First-principles data

| Crystal | Space group | Method | Result |
|---|---|---|---|
| PdH$_2$S$_4$O$_{14}$ | No. 14 | r2SCAN+rVV10 | hydrogen electric field gradient (V$_{zz}$) 2.58 ×10²¹ V/m²; asymmetry parameter η of the H EFG tensor 0.16; unsigned quadrupole coupling constant (QCC) of H 0.178 MHz; highest zero-field quadrupole resonance frequency of the H nuclei 0.141 MHz |
| CaYNi$_4$P$_4$ | No. 123 | DFT-r2SCAN | nickel electric field gradient (V$_{zz}$) 1.21 ×10²¹ V/m²; asymmetry parameter η of the Ni EFG tensor 0.71; unsigned quadrupole coupling constant (QCC) of Ni 4.74 MHz; highest zero-field quadrupole resonance frequency of the Ni nuclei 2.56 MHz |
| Cs2Na2B10O17 | C2/c | DFT-r2SCAN | cesium electric field gradient (V$_{zz}$) -4.97 ×10²¹ V/m²; asymmetry parameter η of the Cs EFG tensor 0.58; unsigned quadrupole coupling constant (QCC) of Cs 0.413 MHz; highest zero-field quadrupole resonance frequency of the Cs nuclei 0.085 MHz; sodium electric field gradient (V$_{zz}$) -1.31 ×10²¹ V/m²; asymmetry parameter η of the Na EFG tensor 0.74 |
| La$_2$Mg$_4$PdPt | No. 38 | DFT-r2SCAN | palladium electric field gradient (V$_{zz}$) 12.9 ×10²¹ V/m²; asymmetry parameter η of the Pd EFG tensor 0.65; unsigned quadrupole coupling constant (QCC) of Pd 205 MHz; highest zero-field quadrupole resonance frequency of the Pd nuclei 57.6 MHz |
| YRu$_4$B$_4$ | No. 142 | DFT-r2SCAN | yttrium electric field gradient (V$_{zz}$) -3.65 ×10²¹ V/m²; asymmetry parameter η of the Y EFG tensor 0.14; ruthenium electric field gradient (V$_{zz}$) -5.60 ×10²¹ V/m²; asymmetry parameter η of the Ru EFG tensor 0.90; unsigned quadrupole coupling constant (QCC) of Ru 62.3 MHz; highest zero-field quadrupole resonance frequency of the Ru nuclei 16.7 MHz |
| FeRh$_3$Ga$_2$ | No. 123 | DFT-r2SCAN | iron electric field gradient (V$_{zz}$) 0.84 ×10²¹ V/m²; asymmetry parameter η of the Fe EFG tensor 0.00; gallium electric field gradient (V$_{zz}$) -0.96 ×10²¹ V/m²; asymmetry parameter η of the Ga EFG tensor 0.00; unsigned quadrupole coupling constant (QCC) of Ga 3.97 MHz; highest zero-field quadrupole resonance frequency of the Ga nuclei 1.98 MHz |
| Ta$_3$CSb | No. 63 | DFT-r2SCAN | carbon electric field gradient (V$_{zz}$) -1.08 ×10²¹ V/m²; asymmetry parameter η of the C EFG tensor 0.01; antimony electric field gradient (V$_{zz}$) 3.46 ×10²¹ V/m²; asymmetry parameter η of the Sb EFG tensor 0.11; unsigned quadrupole coupling constant (QCC) of Sb 45.5 MHz; highest zero-field quadrupole resonance frequency of the Sb nuclei 13.6 MHz |
| (NH$_4$)$_2$FeCl$_5$·H$_2$O | No. 62 | r2SCAN+U+rVV10 | oxygen electric field gradient (V$_{zz}$) -15.9 ×10²¹ V/m²; asymmetry parameter η of the O EFG tensor 0.56; unsigned quadrupole coupling constant (QCC) of O 9.81 MHz; highest zero-field quadrupole resonance frequency of the O nuclei 2.79 MHz |
| titanium trichloride | No. 2 | r2SCAN+U+rVV10 | titanium electric field gradient (V$_{zz}$) 6.54 ×10²¹ V/m²; asymmetry parameter η of the Ti EFG tensor 0.00; unsigned quadrupole coupling constant (QCC) of Ti 39.1 MHz; highest zero-field quadrupole resonance frequency of the Ti nuclei 8.37 MHz |
| ZrTiSe$_4$ | No. 10 | r2SCAN+rVV10 | zirconium electric field gradient (V$_{zz}$) -2.93 ×10²¹ V/m²; asymmetry parameter η of the Zr EFG tensor 0.04; unsigned quadrupole coupling constant (QCC) of Zr 12.5 MHz; highest zero-field quadrupole resonance frequency of the Zr nuclei 3.75 MHz; titanium electric field gradient (V$_{zz}$) -1.71 ×10²¹ V/m²; asymmetry parameter η of the Ti EFG tensor 0.05 |
| Ca$_2$Pd$_7$ZnP$_3$ | No. 119 | DFT-r2SCAN | calcium electric field gradient (V$_{zz}$) 0.83 ×10²¹ V/m²; asymmetry parameter η of the Ca EFG tensor 0.74; unsigned quadrupole coupling constant (QCC) of Ca 0.819 MHz; highest zero-field quadrupole resonance frequency of the Ca nuclei 0.165 MHz; zinc electric field gradient (V$_{zz}$) 0.26 ×10²¹ V/m²; asymmetry parameter η of the Zn EFG tensor 0.00 |
| Y$_3$NiSn$_2$ | No. 62 | DFT-r2SCAN | nickel electric field gradient (V$_{zz}$) 5.74 ×10²¹ V/m²; asymmetry parameter η of the Ni EFG tensor 0.44; unsigned quadrupole coupling constant (QCC) of Ni 22.5 MHz; highest zero-field quadrupole resonance frequency of the Ni nuclei 11.6 MHz |
| SrSi | Pnma | DFT-r2SCAN | strontium electric field gradient (V$_{zz}$) 4.31 ×10²¹ V/m²; asymmetry parameter η of the Sr EFG tensor 0.13; unsigned quadrupole coupling constant (QCC) of Sr 31.8 MHz; highest zero-field quadrupole resonance frequency of the Sr nuclei 5.29 MHz; silicon electric field gradient (V$_{zz}$) -3.43 ×10²¹ V/m²; asymmetry parameter η of the Si EFG tensor 0.87 |
| MgInGa$_2$ | No. 59 | DFT-r2SCAN | magnesium electric field gradient (V$_{zz}$) -0.28 ×10²¹ V/m²; asymmetry parameter η of the Mg EFG tensor 0.02; unsigned quadrupole coupling constant (QCC) of Mg 1.33 MHz; highest zero-field quadrupole resonance frequency of the Mg nuclei 0.399 MHz; indium electric field gradient (V$_{zz}$) 1.32 ×10²¹ V/m²; asymmetry parameter η of the In EFG tensor 0.85 |
| EuZnPH | No. 186 | DFT-r2SCAN | europium electric field gradient (V$_{zz}$) -1.32 ×10²¹ V/m²; asymmetry parameter η of the Eu EFG tensor 0.00; unsigned quadrupole coupling constant (QCC) of Eu 28.9 MHz; highest zero-field quadrupole resonance frequency of the Eu nuclei 8.66 MHz; zinc electric field gradient (V$_{zz}$) -0.53 ×10²¹ V/m²; asymmetry parameter η of the Zn EFG tensor 0.00 |
| BaCa$_5$Te$_6$ | No. 12 | r2SCAN+rVV10 | barium electric field gradient (V$_{zz}$) 0.54 ×10²¹ V/m²; asymmetry parameter η of the Ba EFG tensor 0.81; unsigned quadrupole coupling constant (QCC) of Ba 3.05 MHz; highest zero-field quadrupole resonance frequency of the Ba nuclei 1.69 MHz |
| Sr$_2$Ni$_3$PtSn$_4$ | No. 115 | DFT-r2SCAN | strontium electric field gradient (V$_{zz}$) 0.70 ×10²¹ V/m²; asymmetry parameter η of the Sr EFG tensor 0.81; unsigned quadrupole coupling constant (QCC) of Sr 5.14 MHz; highest zero-field quadrupole resonance frequency of the Sr nuclei 0.809 MHz |
| Ba2CrHfO6 | I4/mmm | r2SCAN+U | barium electric field gradient (V$_{zz}$) 3.38 ×10²¹ V/m²; asymmetry parameter η of the Ba EFG tensor 0.00; unsigned quadrupole coupling constant (QCC) of Ba 19.3 MHz; highest zero-field quadrupole resonance frequency of the Ba nuclei 9.65 MHz; chromium electric field gradient (V$_{zz}$) -7.98 ×10²¹ V/m²; asymmetry parameter η of the Cr EFG tensor 0.00 |
| Hf$_4$AlGe | No. 124 | DFT-r2SCAN | hafnium electric field gradient (V$_{zz}$) -8.26 ×10²¹ V/m²; asymmetry parameter η of the Hf EFG tensor 0.77; unsigned quadrupole coupling constant (QCC) of Hf 673 MHz; highest zero-field quadrupole resonance frequency of the Hf nuclei 135 MHz; aluminum electric field gradient (V$_{zz}$) 1.33 ×10²¹ V/m²; asymmetry parameter η of the Al EFG tensor 0.00 |
| Cr23C6-type Fe23B6 | Fm-3m | DFT-r2SCAN | boron electric field gradient (V$_{zz}$) 0.40 ×10²¹ V/m²; asymmetry parameter η of the B EFG tensor 0.00; unsigned quadrupole coupling constant (QCC) of B 0.389 MHz; highest zero-field quadrupole resonance frequency of the B nuclei 0.195 MHz |
| BaAg$_2$ZnIn | No. 44 | DFT-r2SCAN | barium electric field gradient (V$_{zz}$) -2.01 ×10²¹ V/m²; asymmetry parameter η of the Ba EFG tensor 0.41; unsigned quadrupole coupling constant (QCC) of Ba 11.5 MHz; highest zero-field quadrupole resonance frequency of the Ba nuclei 5.90 MHz; zinc electric field gradient (V$_{zz}$) 3.23 ×10²¹ V/m²; asymmetry parameter η of the Zn EFG tensor 0.12 |
| Cu$_2$Mn$_3$Cr(PO$_4$)$_6$ | No. 1 | r2SCAN+U | chromium electric field gradient (V$_{zz}$) 3.78 ×10²¹ V/m²; asymmetry parameter η of the Cr EFG tensor 0.36; unsigned quadrupole coupling constant (QCC) of Cr 13.7 MHz; highest zero-field quadrupole resonance frequency of the Cr nuclei 7.01 MHz |
| AcTc$_2$O$_8$Br | No. 12 | DFT-r2SCAN | actinium electric field gradient (V$_{zz}$) 13.2 ×10²¹ V/m²; asymmetry parameter η of the Ac EFG tensor 0.19; technetium electric field gradient (V$_{zz}$) -0.51 ×10²¹ V/m²; asymmetry parameter η of the Tc EFG tensor 0.04; unsigned quadrupole coupling constant (QCC) of Tc 1.60 MHz; highest zero-field quadrupole resonance frequency of the Tc nuclei 0.267 MHz |
| Na$_2$WS$_4$ | No. 121 | r2SCAN+rVV10 | sulfur electric field gradient (V$_{zz}$) -1.22 ×10²¹ V/m²; asymmetry parameter η of the S EFG tensor 0.90; unsigned quadrupole coupling constant (QCC) of S 2.05 MHz; highest zero-field quadrupole resonance frequency of the S nuclei 1.16 MHz |
| BaAu$_5$Ge$_2$ | No. 71 | DFT-r2SCAN | barium electric field gradient (V$_{zz}$) -3.62 ×10²¹ V/m²; asymmetry parameter η of the Ba EFG tensor 0.96; unsigned quadrupole coupling constant (QCC) of Ba 20.6 MHz; highest zero-field quadrupole resonance frequency of the Ba nuclei 11.8 MHz; germanium electric field gradient (V$_{zz}$) 9.79 ×10²¹ V/m²; asymmetry parameter η of the Ge EFG tensor 0.71 |
| Ba$_2$N$_2$Se | No. 15 | r2SCAN+rVV10 | barium electric field gradient (V$_{zz}$) -8.94 ×10²¹ V/m²; asymmetry parameter η of the Ba EFG tensor 0.37; unsigned quadrupole coupling constant (QCC) of Ba 51.0 MHz; highest zero-field quadrupole resonance frequency of the Ba nuclei 26.1 MHz; nitrogen electric field gradient (V$_{zz}$) -1.49 ×10²¹ V/m²; asymmetry parameter η of the N EFG tensor 0.30 |
| Ti$_5$TaCo$_4$ | No. 123 | DFT-r2SCAN | tantalum electric field gradient (V$_{zz}$) 3.26 ×10²¹ V/m²; asymmetry parameter η of the Ta EFG tensor 0.00; unsigned quadrupole coupling constant (QCC) of Ta 250 MHz; highest zero-field quadrupole resonance frequency of the Ta nuclei 53.5 MHz |
| C$_{16}$H$_{14}$CoN$_4$O$_2$S$_2$ | No. 2 | r2SCAN+rVV10 | cobalt electric field gradient (V$_{zz}$) 11.9 ×10²¹ V/m²; asymmetry parameter η of the Co EFG tensor 0.69; unsigned quadrupole coupling constant (QCC) of Co 121 MHz; highest zero-field quadrupole resonance frequency of the Co nuclei 24.6 MHz; oxygen electric field gradient (V$_{zz}$) -18.6 ×10²¹ V/m²; asymmetry parameter η of the O EFG tensor 0.34 |
| C$_2$H$_{10}$F$_{10}$N$_2$Np$_2$ | No. 15 | r2SCAN+rVV10 | nitrogen electric field gradient (V$_{zz}$) 2.46 ×10²¹ V/m²; asymmetry parameter η of the N EFG tensor 0.24; unsigned quadrupole coupling constant (QCC) of N 1.22 MHz; highest zero-field quadrupole resonance frequency of the N nuclei 0.986 MHz; carbon electric field gradient (V$_{zz}$) 3.62 ×10²¹ V/m²; asymmetry parameter η of the C EFG tensor 0.37 |
| SrZnSbH | P4/nmm | DFT-r2SCAN | hydrogen electric field gradient (V$_{zz}$) -0.08 ×10²¹ V/m²; asymmetry parameter η of the H EFG tensor 0.00; unsigned quadrupole coupling constant (QCC) of H 0.0052 MHz; highest zero-field quadrupole resonance frequency of the H nuclei 0.0039 MHz |
| La$_3$NiPt$_2$ | No. 62 | DFT-r2SCAN | nickel electric field gradient (V$_{zz}$) 4.50 ×10²¹ V/m²; asymmetry parameter η of the Ni EFG tensor 0.19; unsigned quadrupole coupling constant (QCC) of Ni 17.6 MHz; highest zero-field quadrupole resonance frequency of the Ni nuclei 8.86 MHz |
| Sr$_3$GeCl$_2$ | No. 71 | r2SCAN+rVV10 | germanium electric field gradient (V$_{zz}$) -3.72 ×10²¹ V/m²; asymmetry parameter η of the Ge EFG tensor 0.49; unsigned quadrupole coupling constant (QCC) of Ge 17.6 MHz; highest zero-field quadrupole resonance frequency of the Ge nuclei 2.88 MHz; chlorine electric field gradient (V$_{zz}$) 1.22 ×10²¹ V/m²; asymmetry parameter η of the Cl EFG tensor 0.41 |